Within PET-OMat-S (machine-learned potential), orthorhombic Mo₈WTa₃ (space group Immm) is found to have an E_form of -0.13 eV/atom.

Within DFT (PBEsol), tetragonal Al₃Co₄Ta (space group I4/mmm) is found to have an E_form of -0.54 eV/atom.

Within DFT-LDA, triclinic Cu₅Pt₄Ge (space group P-1) (remark: doubtful: it includes the strain energy of another functional's geometry) is found to have an E_form of -0.20 eV/atom.

As measured, Cr0.4Al0.6 (alloy) has a formation enthalpy of -3.6 kcal/mol. cubic Al₃Cr₂ (space group P4₁32) was studied in r2SCAN meta-GGA (remark: doubtful: it includes the strain energy of another functional's geometry), where its E_form equals -0.03 eV/atom.

Within DFT-LDA, monoclinic Ga₂Ni₄La₃ (space group C2/m) (remark: doubtful: it includes the strain energy of another functional's geometry) is found to have an E_form of -0.44 eV/atom.

tetragonal Al₂Cu₄TiSc (space group I4₁/amd) was studied in MACE-MPA-0 (machine-learned potential), where its E_form equals -0.37 eV/atom.

Within MACE-MPA-0 (machine-learned potential), Hg2Zn4S2TeSe3 (space group Cm) is found to have an E_form of -0.49 eV/atom.

monoclinic GaPd₂Sr₂ (space group C2/c) was studied in r2SCAN+SOC (remark: doubtful: it includes the strain energy of another functional's geometry), where its E_form equals -0.71 eV/atom.

Within r2SCAN+D3(BJ), tetragonal VTi (space group P4/nmm) is found to have an E_form of 0.05 eV/atom.

Within r2SCAN+D3(BJ)-ATM, monoclinic In₂TlAu₃Ba (space group Pm) is found to have an E_form of -0.51 eV/atom.

monoclinic La₄MgCaSe₂S₄ (space group Pm) was studied in DFT (PBEsol), where its E_form equals -1.97 eV/atom.

monoclinic Ta₃Te₂Se₄ (space group Cm) was studied in MACE-MPA-0 (machine-learned potential) (remark: doubtful: it includes the strain energy of another functional's geometry), where its E_form equals -0.65 eV/atom.

tetragonal Pt₄Ta (space group I4/m) was studied in r2SCAN+SOC, where its E_form equals -0.58 eV/atom.

Within MS-B86bl, tetragonal AgAuLaGe₂ (space group I-4m2) (remark: doubtful: it includes the strain energy of another functional's geometry) is found to have an E_form of -0.64 eV/atom.

Within WC, Cu2Ga2TeS3 (space group C2) (remark: doubtful: it includes the strain energy of another functional's geometry) is found to have an E_form of -0.49 eV/atom.

tetragonal Pd₂ScLa (space group P4/mmm) was studied in r2SCAN meta-GGA, where its E_form equals -0.82 eV/atom.

Within DFT-LDA, tetragonal NbF₄ (space group I4/mmm) (remark: doubtful: it includes the strain energy of another functional's geometry) is found to have an E_form of -3.12 eV/atom.

Ru3CuNiAl5 (space group Pm) was studied in DFT-LDA (remark: doubtful: it includes the strain energy of another functional's geometry), where its E_form equals -0.64 eV/atom.

Within r2SCAN+rVV10, rhombohedral Cu₅Ni₂Co (space group R3m) (remark: doubtful: it includes the strain energy of another functional's geometry) is found to have an E_form of 0.03 eV/atom.

Within DFT-LDA, tetragonal AlIn₄Ti₅ (space group P4/mmm) (remark: doubtful: it includes the strain energy of another functional's geometry) is found to have an E_form of -0.28 eV/atom.

rhombohedral Pd₃Te₄ (space group R-3m) was studied in PET-OMAD-S (machine-learned potential), where its E_form equals -0.30 eV/atom.

Within r2SCAN meta-GGA, tetragonal AuPdTi₂Zr₂ (space group I-4m2) is found to have an E_form of -0.41 eV/atom.

tetragonal InAlGa₂Cu₄Pd₄Zr₄ (space group I-42m) was studied in r2SCAN meta-GGA, where its E_form equals -0.57 eV/atom.

Within r2SCAN meta-GGA, Cu4CoSi2S7 (space group C2) (remark: not the ground state) is found to have an E_form of -0.59 eV/atom.